First-principles data

PBE gives a neutral nitrogen-site vacancy in a sheet of InB₂N₃ (24-atom supercell) a theoretical widest gap near the Fermi level of 0.887 eV and a theoretical gap between filled and empty levels of 0.720 eV.
PBEsol predicts that a neutral zinc-site vacancy in Cd₃HgZnSe₅ (Cm) (40-atom supercell, referenced to the pure elements) (remark: doubtful: it relaxed to a cell whose proportions differ from the given one's by over 8%) has a defect formation energy of 3.04 eV.
PBE0@PBE predicts that Li₂CdZnP₂ (11-20) (R3m) (film thickness 8.4 Å) has a theoretical band gap of 2.46 eV.
PBE0 gives a nitrogen substitutional on oxygen (next to 1 Hf and 1 Sn) in HfSnO₄ (Pmma) (6.25% N-doped) a theoretical widest gap near the Fermi level of 3.594 eV, a theoretical gap between filled and empty levels of 3.594 eV, a net spin moment of the cell of 1 μB and a largest spin moment on one atom of 0.600 μB.
GFN1-xTB (tight binding) predicts that a boron substitutional on silicon (site 1 of 5) in CSi₅ (P-6m2) (3.33% B-doped) has a density of states within about 0.4 eV of the Fermi level of 0.132 states/eV per atom.
LDA predicts that LaSbTe (100) (P4/nmm) (film thickness 6.6 Å) (remark: doubtful) has a density of states within about 0.2 eV of the Fermi level of 0.846 states/eV per atom.
PBE gives LiBiS₂ (R-3m) a static permittivity of 182.4.
LDA predicts that Co3Cu2 (Immm) has a theoretical band gap of 0.00 eV.